Simulation summary

| formula | space group | system | method | remark | result |
|---|---|---|---|---|---|
| Mg | I4/mmm | - | LAK | not checked against measurements; the lattice has imaginary phonons at 295 K in one or more functionals | specific Sharvin conductance, (001) plane 0.911 ×10¹⁵ S/m²; specific Sharvin conductance, (100) plane 0.912 ×10¹⁵ S/m²; specific Sharvin conductance, (110) plane 0.914 ×10¹⁵ S/m²; specific Sharvin conductance, (101) plane 0.911 ×10¹⁵ S/m²; specific Sharvin conductance, (111) plane 0.913 ×10¹⁵ S/m²; average Sharvin conductance per unit area over all plane orientations 0.910 ×10¹⁵ S/m² |
| NbPZr | Pnma | at the r2SCAN equilibrium geometry, lattice constants ordered b < a < c | r²SCAN | - | specific Sharvin conductance, (001) plane 0.398 ×10¹⁵ S/m²; specific Sharvin conductance, (100) plane 0.407 ×10¹⁵ S/m²; specific Sharvin conductance, (010) plane 0.351 ×10¹⁵ S/m²; specific Sharvin conductance, (110) plane 0.366 ×10¹⁵ S/m²; specific Sharvin conductance, (101) plane 0.406 ×10¹⁵ S/m²; specific Sharvin conductance, (011) plane 0.356 ×10¹⁵ S/m² |